Within r2SCAN, Ca2CrWO8 (I-4m2) is found to have a CBM effective mass of 2.32 m_0.